Computed values

r2SCAN+rVV10 predicts that CaN<sub>2</sub>I<sub>2</sub> [C2/m, No. 12] has a quadrupole coupling size (N) of 5.69 MHz, a highest NQR line (N) of 4.27 MHz, a field gradient Vzz (I) of -1.80 ×10²¹ V/m², a field gradient's asymmetry (I) of 0.05, a quadrupole coupling size (I) of 29.9 MHz and a highest NQR line (I) of 8.97 MHz.
r2SCAN+U gives RbK4Np3O12 [I4/mmm] a quadrupole coupling size (K) of 2.15 MHz and a highest NQR line (K) of 1.07 MHz.
r2SCAN+rVV10 predicts that C<sub>8</sub>H<sub>8</sub>ClNO<sub>2</sub> [P2<sub>1</sub>, No. 4] has a quadrupole coupling size (Cl) of 69.2 MHz and a highest NQR line (Cl) of 34.6 MHz.
r²SCAN predicts that eakerite (Ca<sub>2</sub>Al<sub>2</sub>SnSi<sub>6</sub>O<sub>18</sub>(OH)<sub>2</sub>·2H<sub>2</sub>O) has a quadrupole coupling size (Al) of 3.22 MHz, a highest NQR line (Al) of 0.910 MHz, a field gradient Vzz (Sn) of -6.64 ×10²¹ V/m² and a field gradient's asymmetry (Sn) of 0.74.
r²SCAN gives SrCa2SnH2 [Cmcm] a quadrupole coupling size (Ca) of 2.94 MHz, a highest NQR line (Ca) of 0.627 MHz, a field gradient Vzz (Sn) of -8.03 ×10²¹ V/m², a field gradient's asymmetry (Sn) of 0.43, a field gradient Vzz (H) of 0.066 ×10²¹ V/m² and a field gradient's asymmetry (H) of 0.97.
r2SCAN+rVV10 predicts that BaLaCl<sub>5</sub> (barium lanthanum chloride) [C2/c, No. 15] has a quadrupole coupling size (La) of 39.6 MHz and a highest NQR line (La) of 8.31 MHz.
r²SCAN gives YFe<sub>2</sub>GaC (yttrium iron gallium carbide) [Cmcm, No. 63] a quadrupole coupling size (Ga) of 27.4 MHz, a highest NQR line (Ga) of 15.0 MHz, a field gradient Vzz (C) of -2.24 ×10²¹ V/m² and a field gradient's asymmetry (C) of 0.24.
r²SCAN predicts that CoGeON [P4/mmm, No. 123] has a quadrupole coupling size (Ge) of 45.6 MHz, a highest NQR line (Ge) of 7.59 MHz, a field gradient Vzz (O) of 3.81 ×10²¹ V/m², a field gradient's asymmetry (O) of 0.24, a quadrupole coupling size (O) of 2.36 MHz and a highest NQR line (O) of 0.699 MHz.